First-principles data

double perovskite NbLa₂LiO₆, +0.5% biaxial strain in the (001) plane by DFT-r2SCAN → calculated smallest direct gap 4.016 eV
MnHfBa₂O₆ (Fm3̄m, No. 225) by HISS (remark: not the ground state) → lowest optical phonon at the zone centre (negative if imaginary) 138.3 cm⁻¹